{"formula": "PuRbCs2O5", "sg": "Immm", "xc": "r2SCAN", "magnetic moment per atom [Bohr magnetons per atom]": 0.00}
{"formula": "RhCoSr2O5", "sg": "Cmc2_1", "xc": "r2SCAN+U", "magnetic moment per atom [Bohr magnetons per atom]": 0.00}
{"formula": "Np2NaK3S6", "sg": "C2/m", "xc": "r2SCAN+rVV10", "magnetic moment per atom [Bohr magnetons per atom]": 0.00}
{"formula": "Zn2CuCa8", "sg": "C2/m", "xc": "r2SCAN", "magnetic moment per atom [Bohr magnetons per atom]": 0.00}
{"formula": "Rh2MnMo", "sg": "I4/mmm", "xc": "r2SCAN", "magnetic moment per atom [Bohr magnetons per atom]": 0.00}
{"formula": "PtCoV2", "sg": "P4/mmm", "xc": "r2SCAN", "magnetic moment per atom [Bohr magnetons per atom]": 0.00}
{"formula": "BaGaIrO6", "sg": "P312", "xc": "r2SCAN", "magnetic moment per atom [Bohr magnetons per atom]": 0.00}
{"formula": "HgCu2Ra2Tl2O8", "sg": "I4mm", "xc": "r2SCAN+U", "magnetic moment per atom [Bohr magnetons per atom]": 0.00}